formula, space group, case, method, result
intermetallic Ti₃AuIn₂, P4/mmm, at the lattice parameters of Sc₃AuIn₂, DFT (r2SCAN), average nearest-neighbor distance 3.011 Å; average distance from the Ti site to its first coordination shell 3.151 Å
B19 TiPd, Pmma, "+1% uniaxial strain along [001], other dimensions held", DFT (r2SCAN), average nearest-neighbor distance 2.723 Å; minimum first-shell distance around Ti 2.723 Å; longest Ti–X distance (X = first-shell neighbor) 3.041 Å